Simulation summary

- LiScF4 (space group I41/a), at 300 K: DFT (r2SCAN) κ_L,a 5.1 W m⁻¹ K⁻¹, LTC along the b-axis 5.1 W m⁻¹ K⁻¹, κ_L along c 5.2 W m⁻¹ K⁻¹
- B1 ScSe, at 600 K: DFT (r2SCAN) (remark: metallic, and in good metals electrons carry most of the heat; by r2SCAN, their part is 11 W/(m K) at 300 K; the lattice part leaves out scattering by electrons, so may be too high) κ_ph 4.8 W m⁻¹ K⁻¹, monoisotopic lattice thermal conductivity 4.8 W m⁻¹ K⁻¹, κ_lat (grain size 100 nm) 4.1 W m⁻¹ K⁻¹, phononic thermal diffusivity 2.4 mm²/s, volumetric heat capacity at constant volume 2.01 MJ/(m³ K), anharmonic phonon line width in % of frequency (heat-capacity-weighted average) 6.9
- Mg2GaCr3S8 (space group R-3m), at 300 K: DFT (r2SCAN) κ_ph 11 W m⁻¹ K⁻¹, monoisotopic lattice thermal conductivity 11 W m⁻¹ K⁻¹, κ_lat (grain size 100 nm) 5.0 W m⁻¹ K⁻¹, phononic thermal diffusivity 5.6 mm²/s, volumetric heat capacity at constant volume 1.92 MJ/(m³ K), anharmonic phonon line width in % of frequency (heat-capacity-weighted average) 0.87
- SrSnTe2 (space group R-3m), at 300 K: r²SCAN+rVV10 κ_ph 1.7 W m⁻¹ K⁻¹, monoisotopic lattice thermal conductivity 1.7 W m⁻¹ K⁻¹, κ_lat (grain size 100 nm) 1.4 W m⁻¹ K⁻¹, phononic thermal diffusivity 1.4 mm²/s, volumetric heat capacity at constant volume 1.17 MJ/(m³ K), anharmonic phonon line width in % of frequency (heat-capacity-weighted average) 4.7
- TiNb3O6 (space group R-3), at 600 K: r²SCAN+U κ_L,a 5.3 W m⁻¹ K⁻¹, LTC along the b-axis 5.3 W m⁻¹ K⁻¹, κ_L along c 6.2 W m⁻¹ K⁻¹
- Ca2CoWO6 (space group P21/c), at 600 K: r²SCAN+U κ_ph 2.6 W m⁻¹ K⁻¹, monoisotopic lattice thermal conductivity 2.6 W m⁻¹ K⁻¹, κ_lat (grain size 100 nm) 2.3 W m⁻¹ K⁻¹, phononic thermal diffusivity 0.78 mm²/s, volumetric heat capacity at constant volume 3.31 MJ/(m³ K), anharmonic phonon line width in % of frequency (heat-capacity-weighted average) 5.3
- double perovskite Ba2InNbO6, at 300 K: DFT (r2SCAN) κ_ph 5.6 W m⁻¹ K⁻¹, monoisotopic lattice thermal conductivity 5.6 W m⁻¹ K⁻¹, κ_lat (grain size 100 nm) 4.3 W m⁻¹ K⁻¹, phononic thermal diffusivity 2.3 mm²/s, volumetric heat capacity at constant volume 2.39 MJ/(m³ K), anharmonic phonon line width in % of frequency (heat-capacity-weighted average) 2.5
- LiGdP4O12 (space group C2/c), at 600 K: DFT (r2SCAN) κ_L,a 1.8 W m⁻¹ K⁻¹, LTC along the b-axis 1.7 W m⁻¹ K⁻¹, κ_L along c 1.6 W m⁻¹ K⁻¹
- Ti2Pt2GaSb (space group I-42d), at 600 K: DFT (r2SCAN) κ_ph 7.5 W m⁻¹ K⁻¹, monoisotopic lattice thermal conductivity 7.5 W m⁻¹ K⁻¹, κ_lat (grain size 100 nm) 4.2 W m⁻¹ K⁻¹, phononic thermal diffusivity 3.4 mm²/s, volumetric heat capacity at constant volume 2.17 MJ/(m³ K), anharmonic phonon line width in % of frequency (heat-capacity-weighted average) 1.1
- BaIn2Se2S2 (space group Cccm), at 600 K: r²SCAN+rVV10 κ_ph 1.3 W m⁻¹ K⁻¹, monoisotopic lattice thermal conductivity 1.3 W m⁻¹ K⁻¹, κ_lat (grain size 100 nm) 0.97 W m⁻¹ K⁻¹, phononic thermal diffusivity 0.92 mm²/s, volumetric heat capacity at constant volume 1.38 MJ/(m³ K), anharmonic phonon line width in % of frequency (heat-capacity-weighted average) 5.3
- SiC (space group P3m1), at 600 K: DFT (r2SCAN) κ_L,a 160 W m⁻¹ K⁻¹, LTC along the b-axis 160 W m⁻¹ K⁻¹, κ_L along c 130 W m⁻¹ K⁻¹
- Ba2GeO4 (space group Pnma), at 600 K: DFT (r2SCAN) κ_L,a 0.85 W m⁻¹ K⁻¹, LTC along the b-axis 1.1 W m⁻¹ K⁻¹, κ_L along c 1.1 W m⁻¹ K⁻¹
- orthorhombic LiO2, at 300 K: DFT (r2SCAN) κ_ph 5.2 W m⁻¹ K⁻¹, monoisotopic lattice thermal conductivity 5.3 W m⁻¹ K⁻¹, κ_lat (grain size 100 nm) 4.4 W m⁻¹ K⁻¹, phononic thermal diffusivity 1.5 mm²/s, volumetric heat capacity at constant volume 3.53 MJ/(m³ K), anharmonic phonon line width in % of frequency (heat-capacity-weighted average) 5.8
- AgSbTeO6 (space group P-31c), at 600 K: DFT (r2SCAN) κ_L,a 2.7 W m⁻¹ K⁻¹, LTC along the b-axis 2.7 W m⁻¹ K⁻¹, κ_L along c 0.58 W m⁻¹ K⁻¹
- Sr3AgSbO6 (space group R-3c), at 600 K: DFT (r2SCAN) κ_L,a 1.2 W m⁻¹ K⁻¹, LTC along the b-axis 1.2 W m⁻¹ K⁻¹, κ_L along c 1.7 W m⁻¹ K⁻¹
- GeSb (space group C2/m), at 300 K: r²SCAN+rVV10 κ_L,a 3.5 W m⁻¹ K⁻¹, LTC along the b-axis 13 W m⁻¹ K⁻¹, κ_L along c 4.3 W m⁻¹ K⁻¹